DFT results

TmMnB3C (space group Pbam, #55) / DFT (PBE) / formation energy from the elements -0.47 eV/atom